According to r2SCAN+rVV10, Na2ZnSn2S6 in Fdd2, #43 has a modulus of elasticity in shear of 12.8 GPa, an elastic modulus (E) of 33.3 GPa, a negative ratio of transverse to axial strain of 0.30, a crystal density of 3.26 g cm⁻³, a bulk modulus (K) of 27.8 GPa and an elastic anisotropy index Aᵁ of 0.51. In the lab, Na2ZnSn2S6 (Fdd2) shows a density of 3.231 g/cm³ (orthorhombic, calculated from X-ray cell). According to r²SCAN, VNi2Zn in P4/mmm, #123 has a modulus of elasticity in shear of 87.7 GPa, an elastic modulus (E) of 229 GPa, a negative ratio of transverse to axial strain of 0.30, a crystal density of 8.38 g cm⁻³, a bulk modulus (K) of 195 GPa and an elastic anisotropy index Aᵁ of 1.2. At the r2SCAN+U level, K3Mn4F12 in Im-3m shows a modulus of elasticity in shear of 31.1 GPa, an elastic modulus (E) of 82.6 GPa, a negative ratio of transverse to axial strain of 0.33, a crystal density of 3.38 g cm⁻³, a bulk modulus (K) of 80.0 GPa and an elastic anisotropy index Aᵁ of 0.02. According to r²SCAN, alpha-Ta5Si3 in I4/mcm has a modulus of elasticity in shear of 125 GPa, an elastic modulus (E) of 316 GPa, a negative ratio of transverse to axial strain of 0.27, a crystal density of 13 g cm⁻³, a bulk modulus (K) of 224 GPa and an elastic anisotropy index Aᵁ of 0.18. When it is measured, the density is 13.06 g/cm³ (given as specific gravity). According to r²SCAN, orthorhombic Ba2SiO4 in Pnma has a modulus of elasticity in shear of 37.7 GPa, an elastic modulus (E) of 97.7 GPa, a negative ratio of transverse to axial strain of 0.30, a crystal density of 5.44 g cm⁻³, a bulk modulus (K) of 79.2 GPa and an elastic anisotropy index Aᵁ of 0.45. Experiment gives it a density of 5.4 g/cm³. At the r²SCAN level, Sc4RhAgGa2 in R-3m shows a modulus of elasticity in shear of 35.5 GPa, an elastic modulus (E) of 95.3 GPa, a negative ratio of transverse to axial strain of 0.34, a crystal density of 5.94 g cm⁻³, a bulk modulus (K) of 100 GPa and an elastic anisotropy index Aᵁ of 1.9. At the r²SCAN level, Pb2(SO4)F2 in C2/c shows a modulus of elasticity in shear of 19.4 GPa, an elastic modulus (E) of 53.5 GPa, a negative ratio of transverse to axial strain of 0.38, a crystal density of 6.98 g cm⁻³, a bulk modulus (K) of 72.4 GPa and an elastic anisotropy index Aᵁ of 0.59. As measured, it has a density of 6.96 g/cm³ (grandreefite, single crystal, calculated from X-ray cell). At the r²SCAN level, Ti2Cr3Mn in R-3m, #166 shows a modulus of elasticity in shear of 83.1 GPa, an elastic modulus (E) of 217 GPa, a negative ratio of transverse to axial strain of 0.31, a crystal density of 6.46 g cm⁻³, a bulk modulus (K) of 186 GPa and an elastic anisotropy index Aᵁ of 0.14.